{"formula": "L12 Mn₃Ge", "case": "-1% isotropic strain within the (001) plane", "xc": "PBEsol", "lowest optical phonon at the zone centre (negative if imaginary) [cm⁻¹]": 185.9}
{"formula": "Ti2ZnGe3", "sg": "Amm2", "xc": "r2SCAN+SOC", "density of states within about 0.2 eV of the Fermi level [states/eV per atom]": 0.474}
{"formula": "Sr2SnPbSi", "sg": "Pm", "case": "+2.4% biaxial strain in the (010) plane", "xc": "PBEsol", "remark": "without LO-TO splitting", "highest zone-center phonon [cm⁻¹]": 270}
{"formula": "TaTiB₄", "sg": "P6/mmm", "xc": "PBEsol", "calculated band gap [eV]": 0.00}